MnRh2Al3 (P4/mmm) was studied in r2SCAN meta-GGA, where its average Mn Bader charge equals -0.67 e, its average Rh Bader charge equals -2.20 e and its average Al Bader charge equals 1.69 e.
Within r2SCAN meta-GGA, FePd₄Cu (Cmmm) is found to have an average Fe Bader charge of 0.84 e, an average Pd Bader charge of -0.26 e and an average Cu Bader charge of 0.18 e.